Calculated properties

Rb2Ti6O13 (rubidium hexatitanate) [C2/m] / r2SCAN / εs: 36.1
CaRuO3 (calcium ruthenium trioxide) [P6322] / PBEsol+U / elastic modulus c44: 33.8 GPa / elastic modulus c55: 42.2 GPa / elastic modulus c66: 53.1 GPa
Ca4DyO(BO3)3 [Cm] / r2SCAN / elastic modulus c44: 28.2 GPa / elastic modulus c55: 47.0 GPa / elastic modulus c66: 55.7 GPa / elastic modulus c15: 5.4 GPa / elastic modulus c25: 0.7 GPa / elastic modulus c35: 4.5 GPa
AgCd2InSe4 [I-42m], at 300 K / r2SCAN+rVV10 / median heat-carrier MFP: 34 nm / median phonon group velocity (heat-carrying modes): 1.6 km s⁻¹ / median heat-carrier lifetime: 22 ps